DFT results

Q: What does PBEsol give for In₂Al₃PAs₄ [No. 44] ((001)-plane biaxial strain: +1%)?
A: The unit-cell edge length a is 4.136 Å, the b is 4.147 Å, the cell length c is 28.63 Å, the density is 4.337 g/cm3, the mean nearest-neighbour distance is 2.484 Å and the shortest Al–neighbor distance in the first coordination shell is 2.415 Å.

Task: estimate the r²SCAN result for W₂Mo₂NbCrC₆ [No. 8] ((001)-plane biaxial strain: -1.2%).
Answer: unit-cell edge length a 5.750 Å, b 5.549 Å, cell length c 7.732 Å, density 10.64 g/cm3, mean nearest-neighbour distance 2.147 Å and shortest W–neighbor distance in the first coordination shell 2.161 Å